Simulation summary

Q: What does SCAN give for Fe1 Ir6 Nb1 in P-6m2 (remark: not the ground state; doubtful: it includes the strain energy of another functional's geometry)?
A: The NbIr3–FeIr3 mixing energy (P63/mmc endmembers as reference) is 32.53 meV atom⁻¹.